First-principles data

Task: estimate the DFT (r2SCAN) result for Ti2AgN [Cmcm].
Answer: permittivity at 633 nm (ε1) -2.4 and permittivity at 633 nm (ε2) 19